First-principles data

* gas-phase ligand exchange Pt(MeCp)(CH3)3 + Al(C2H5)3 → Pt(C2H5)(MeCp)(CH3)2 + Al(C2H5)2(CH3): r2SCAN-D4//ωB97X-D3(BJ) (remark: not checked against measurements; a lower saddle may exist) singlet TS enthalpy at 298 K with respect to the isolated reactants (step 2 of 2) 49.6 kJ mol⁻¹
* GaN(10-10), with one NH2 on each top Ga and one H on each top N, etch step *Ga + *NH2 + HCl(g) → *Ga-Cl + NH3(g) (HCl turning NH2 into NH3), 0.99 nm² cell: HSE06-D3(BJ)//r2SCAN+rVV10 calculated E_g of the thin slab before reaction, surface states included 3.57 eV, vacuum-aligned HOMO level of the starting slab -5.73 eV, slab conduction band minimum (CBM) including surface states, relative to vacuum, before reaction -2.15 eV, calculated gap between the highest occupied and lowest unoccupied levels of the thin slab, surface states included, after the step and loss of any gaseous product 3.58 eV, vacuum-referenced energy of the slab's highest occupied state after reaction and desorption of any volatile product -6.15 eV, slab LUMO energy vs. vacuum after reaction, with any gas-phase product removed -2.57 eV
* HfC (hafnium monocarbide) [Fm3̄m, #225], silver incorporated on the carbon sublattice, chemical-potential range limited by precipitation of the pure elements or by vacancies forming spontaneously, without other compounds as competing phases: r²SCAN (remark: not checked against measurements) Ag impurity formation energy in the Hf-rich limit, referenced to bulk Ag 3.85 eV, Ag impurity formation energy in the C-rich limit, referenced to bulk Ag 5.29 eV
* surface-hydroxylated m-HfO₂(1̄11) (2.3 OH_t and 2.3 OH_br per nm²), surface Hf atom (bonded to 6 O, and to N of the adsorbate; 1.8 Å below the adsorbate-free surface's top heavy atom; one of 2 alike) beside the adsorbed product of the step O-H* + ZrCp(NMe2)3 → O-Zr(C5H5)(NMe2)2* + HNMe2, surface concentration Γ = 0.76 nm⁻²: r2SCAN ΔSCF on r2SCAN+rVV10 geometries (remark: its lab check passed, but had no case like this; its calibration, in a metal, may not carry over; the product may have lower forms; less sure for a transition metal in a compound) Hf 4f7/2 binding energy (referenced to the vacuum level of the adsorbate-free surface, calibrated to one measured line) 21.33 eV
* single Ni adatom on 1L-MoTe₂, no chemical reaction with the support: PBEsol (remark: the same calculation in r2SCAN+rVV10 missed its lab check; an atom lies within the surface) binding energy relative to the free atom (positive = bound) 4.58 eV
* a-GaZnO (Ga:Zn = 2:1), Ga atom (neighbours O at 1.82, 1.85, 1.86 and 1.86 Å; nearest metal Ga at 2.94 Å; 3.04 Å from the defect) at interstitial H (charge +1; as a hydroxyl; nearest metals Zn at 2.4 Å, Zn at 2.5 Å, Ga at 2.6 Å, Zn at 2.7 Å and Ga at 3.0 Å): r2SCAN ΔSCF (remark: not checked against measurements; a learned potential made the glass; includes a lasting rearrangement of the glass; without the cell's charged background, about 0.2 eV higher per unit of positive charge) Ga 2p chemical shift in binding energy, referenced to the average of all Ga sites in the defect-free film -0.22 eV
* VN (vanadium mononitride) [P6̄m2, #187], vacancy-mediated migration of iridium, replacing nitrogen, with a nitrogen-site vacancy as its partner: RPBE on r2SCAN geometries (remark: the same calculation in r2SCAN missed its lab check; may not be converged with the cell's size; an upper bound) activation energy for diffusion with a frozen-in vacancy concentration 2.06 eV
* BN [F-43m], O on N's site next to a vacancy of B, charge -1, spin 1/2, about Cs symmetry, nucleus: B with 4 N at 1.51 to 1.59 Å, 1.51 Å from the atom with the most spin: HSE06 (remark: in a test radical the isotropic part was over 25% off the all-electron value) a_iso(¹¹B) -18.6 MHz, b(¹¹B) (A∥ = a + 2b) 2.63 MHz
* near-interface Si dangling bond backed by three O, SiO₂ on Si(001), 3.1 Å into the amorphous SiO2 from interface 1, total charge 0, reaction: Si-Cl + H2O → Si-OH + HCl: RPBE (remark: one path at one site in one model; the top is that of the reactants' approach, before the bond breaks; the products have a lower arrangement; not checked against measurements) reverse barrier 0.93 eV
* Si-H bond of Si(OSiH₃)₂(SiH₃)-H, a model cluster for native silicon oxide, oxidized by aqueous HO₂⁻, extra explicit H2O: 3, etchant: 1 mol/L, reaction type: multistep oxidation: r2SCAN-D4/SMD//B3LYP-D4 (remark: this method missed its lab check; the change with temperature is unreliable) log10 of the Eyring rate constant per bond (s⁻¹) at 80 °C and 1 M etchant 8.6
* amorphous Si₄₄O₆₆ (SiOₓ, x = 1.5), one Ar atom, at one cell's bottleneck, in a ring of 6 Si and 6 O atoms, centred 1.95 Å from the nearest atom of the undisturbed glass, closest contact Ar to O 2.48 Å: PBE0-D3(BJ) on r2SCAN+rVV10 geometries (remark: not checked against measurements; the glass is a bond-switching model) permeation barrier (highest point on the lowest-barrier path through the glass, relative to the free gas) 2.19 eV, percolation barrier for diffusion through the glass, measured from the deepest site 2.46 eV
* amorphous In-Ga oxide (In:Ga = 1:5), Ga atom (with a share of the trapped electrons; neighbours O at 1.86, 1.90 and 1.99 Å; nearest metal Ga at 2.41 Å; 3.02 Å from the defect) at interstitial H (charge -1; as a hydroxyl; nearest metals Ga at 2.6 Å, Ga at 2.7 Å, Ga at 2.8 Å, Ga at 2.9 Å and Ga at 3.0 Å): LAK ΔSCF on r2SCAN geometries (remark: not checked against measurements; a learned potential made the glass; metals trap two of the electrons, and in HSE06 such forms are almost never as stable as charge +1; includes a lasting rearrangement of the glass; without the cell's charged background, about 0.2 eV higher per unit of positive charge) Ga 2p chemical shift in binding energy, referenced to the average of all Ga sites in the defect-free film -0.55 eV
* amorphous In-Ga-Zn oxide (In:Ga:Zn = 3:1:2), Ga atom (bonded to 4 O; to 5 O without the defect; 2.37 Å from the defect) at an O vacancy (charge +2; the missing O was bonded to 1 In, 2 Ga and 1 Zn; nearest metals Zn at 2.2 Å, Ga at 2.3 Å, Ga at 2.4 Å, In at 2.5 Å and Zn at 3.4 Å): LAK on r2SCAN geometries (remark: such values missed their lab check; a learned potential made the glass) C_Q(⁷¹Ga) -18.8 MHz
* Ru₂Al₃ [I4/mmm, #139], chromium incorporated on the aluminum sublattice, energetically preferred site among the inequivalent ones: r²SCAN (remark: not checked against measurements) dissolution energy of Cr with elemental bulk Cr and Al as reference states 1.55 eV
* a-InZnO (In:Zn = 1:3), Zn atom (bonded to 4 O; to 5 O without the defect; 3.28 Å from the defect) at interstitial H (charge -1; as a hydroxyl; nearest metals Zn at 2.4 Å, Zn at 2.7 Å, Zn at 2.7 Å, In at 2.8 Å and In at 2.9 Å): HSE06 on r2SCAN geometries (remark: such values missed their lab check; a learned potential made the glass; it may ionize in a larger cell; metals trap two of the electrons, and in HSE06 such forms are almost never as stable as charge +1; includes a lasting rearrangement of the glass) ⁶⁷Zn quadrupole coupling constant (C_Q) -21.8 MHz
* adsorbate-free W(110), C atom (bonded to 2 H, N and C; one of 2 alike) of intact adsorbed trimethyl(pyrrolidino)silane, surface concentration Γ = 0.88 nm⁻²: RPBE ΔSCF on r2SCAN+rVV10 geometries (remark: not checked against measurements) core-level C 1s binding-energy shift (relative to C bonded to 2 H, N and C in gaseous SiMe3(NC4H8), after adding the adsorbate-free surface's work function) -0.58 eV
* Zr adatom on Cu(100): transition-state theory on RPBE with r2SCAN+rVV10's prefactor (remark: the same calculation in r2SCAN+rVV10 missed its lab check on barriers) single-path hopping rate in the most favorable direction at 25 °C 130000 s⁻¹, single-path hopping rate in the most favorable direction at 100 °C 3.8e+06 s⁻¹, single-path hopping rate in the most favorable direction at 250 °C 1.8e+08 s⁻¹, single-path hopping rate in the most favorable direction at 400 °C 1.6e+09 s⁻¹
* Ni(EtCp)2 adsorbed on Ni/Si-terminated NiSi(111) precovered with 1.3 (EtCp) per nm², cell cross-section 1.54 nm^2: r2SCAN+rVV10//rev-vdW-DF2 (remark: the same calculation in rev-vdW-DF2 missed its lab check on clean surfaces) adsorbate binding energy (negative = attractive) -1.89 eV, adsorption energy difference from the bare surface (positive if weaker) 0.14 eV
* wurtzite ZnO [P63mc], Te on O's site, net spin 0 μB at charge +6 and 1 μB at charge +5: DD-r2SCAN (remark: the same atoms are lower as another defect; it has rearranged away from the named sites; one charge is never the lowest (negative U); an unsure charge correction; from an extrapolated curve; such values missed their lab check) reorganization energy in charge state +5, from the optimized geometry of charge state +6 2.56 eV
* reaction Al(CH₃)₃* → Al(CH₃)₂* + CH₃* on Al-terminated Al₃Ta(110) precovered with 3.6 N(CH₃)₂ per nm², cell cross-section 1.4 nm^2: harmonic transition-state theory on RPBE//rev-vdW-DF2 (remark: the layer rearranges into a higher form than its reference, and a lower one may exist; the saddle has no imaginary mode on a rigid slab; the barrier may be too low, as DFT didn't follow the whole path; the saddle is mainly another motion than the bond's breaking) base-10 logarithm of the per-site reverse rate constant in s⁻¹ at 300 °C and unit coverages 4.2
* reaction Si2H6* → SiH3SiH2* + H* on Si-terminated MnP-type RhSi(011) (axes b < a < c) precovered with 4.4 CH2CHCH2 per nm², cell cross-section 1.58 nm^2: optB88-vdW//rev-vdW-DF2 (remark: the same calculation in rev-vdW-DF2 missed its lab check on clean surfaces' barriers; the barrier may be too high, as the path starts above the reactants' lowest state; the layer rearranges into a higher form than its reference, and a lower one may exist; the saddle is mainly another motion than the bond's breaking) E_TS − E(gas-phase reactant) 0.62 eV
* Ge(110), with one F on each top Ge atom, etch step (*Ge)(*GeF)2GeF + HF(g) → (*GeF)2GeF2 + *GeH (HF breaking the Ge-Ge back bond), 1.36 nm² cell: transition-state theory on HSE06-D3(BJ)//r2SCAN+rVV10 with a ωB97M-V cluster correction (remark: r2SCAN+rVV10 missed its lab check on barriers) log10(r/s⁻¹) for barrier crossing per vacant site from the gas at 1 Torr and 25 °C -18.3, log10(r/s⁻¹) for barrier crossing per vacant site from the gas at 1 Torr and 250 °C -9.0, log10(r/s⁻¹) for barrier crossing per vacant site from the gas at 1 Torr and 600 °C -4.0, log₁₀ of the surface reaction rate constant k (s⁻¹) from the adsorbed state at 25 °C -13.3, log₁₀ of the surface reaction rate constant k (s⁻¹) from the adsorbed state at 250 °C -2.1, log₁₀ of the surface reaction rate constant k (s⁻¹) from the adsorbed state at 600 °C 3.9
* SiH₃N(CH₃)₂ + SiF₄ → SiH₂FN(CH₃)₂ + SiHF₃ TS (ligand exchange, gas phase), reaction path with spin multiplicity 1: ωB97X-D3(BJ) forming Si–H bond length 1.58 Å, Mayer bond index for the forming Si-H bond 0.56
* cubic yttrium(III) oxide [Ia3̄, #206], native oxygen interstitial paired with hafnium incorporated on the yttrium sublattice, charge +1, on the Y site with 6 O at 2.25 to 2.33 Å, atom: Hf with 7 O at 2.10 to 2.19 Å, part of the defect: PBEsol ΔSCF on r2SCAN geometries (remark: such values missed their lab check, which had only other elements; the frozen core may make Hf's shifts 10 to 20% too large) Hf 4f core-level binding energy shift relative to substitutional Hf on the Y site in charge state +1 -0.12 eV